DFT results

Crystal  Space group  Case  Method  Remark  Result
Al2Cu  I4/mcm, tetragonal  Li impurity, rich limits set by the pure elements or spontaneous vacancies, ignoring other compounds  r²SCAN  this method missed its lab check; this route is in doubt  activation energy for Al-vacancy-mediated diffusion at equilibrium under Cu-rich conditions, referenced to the most stable site 1.60 eV; equilibrium activation energy Q for diffusion via Al vacancies in the Al-rich limit, measured from its lowest-energy site 1.84 eV
ScAl3  Pm-3m, cubic  Cu impurity, rich limits set by the pure elements or spontaneous vacancies, ignoring other compounds  RPBE on r²SCAN geometries  the same calculation in r2SCAN missed its lab check  equilibrium activation energy Q for diffusion via Al vacancies in the Al-rich limit, measured from its lowest-energy site 2.42 eV; activation energy for Al-vacancy-mediated diffusion at equilibrium under Sc-rich conditions, referenced to the most stable site 1.83 eV